formula; symmetry; case; theory; remark; result
Sn₃In₄O₁₂; P1̄, No. 2; arsenic in an interstitial position (Asᵢ); a hydrogen-like model (on r2SCAN's band mass); a hydrogen-like estimate; donor transition level below the conduction band minimum 0.01 eV
ordered Cd₀.₅Zn₀.₅SiP₂; I4̄, No. 82; iron substitutional on silicon (Fe_{Si}); r2SCAN, against HSE06's band edges; -; "donor transition level below the conduction band minimum 1.80 eV; defect acceptor level above the valence band edge 0.74 eV; ionisation energy of the defect's deepest level with respect to the closer band edge 0.74 eV"
3C-SiC; -; manganese in an interstitial position (Mnᵢ); a hydrogen-like model (on r2SCAN's band mass); a hydrogen-like estimate; donor transition level below the conduction band minimum 0.04 eV
AgHg2AlS4; I-42m; Cr on Al's site; r2SCAN, against HSE06's band edges; -; "donor transition level below the conduction band minimum 0.46 eV; ionisation energy of the defect's deepest level with respect to the closer band edge 0.46 eV"
Sc4Hf3O12; P-1; Pt on Sc's site; r2SCAN, against HSE06's band edges; -; "donor transition level below the conduction band minimum 3.58 eV; defect acceptor level above the valence band edge 3.04 eV; ionisation energy of the defect's deepest level with respect to the closer band edge 2.98 eV"
ordered Mg₀.₇₅Hg₀.₂₅S; P4̄3m, No. 215; nitrogen substitutional on sulfur (N_{S}); r2SCAN, against HSE06's band edges; -; "donor transition level below the conduction band minimum 2.04 eV; defect acceptor level above the valence band edge 0.94 eV; ionisation energy of the defect's deepest level with respect to the closer band edge 0.94 eV; defect emission peak energy 1.48 eV; classical capture barrier height in the configuration coordinate diagram 0.83 eV"
GaN; -; oxygen in an interstitial position (Oᵢ); r2SCAN, against HSE06's band edges; -; "donor transition level below the conduction band minimum 2.04 eV; defect acceptor level above the valence band edge 2.68 eV; ionisation energy of the defect's deepest level with respect to the closer band edge 1.16 eV"
Cu6Zn3Sn3Se4S8; Cm; interstitial H; r2SCAN, against HSE06's band edges; -; "donor transition level below the conduction band minimum 0.09 eV; ionisation energy of the defect's deepest level with respect to the closer band edge 0.09 eV; defect acceptor level above the valence band edge 0.83 eV; formation energy of H_i⁺ at the VBM 0.99 eV"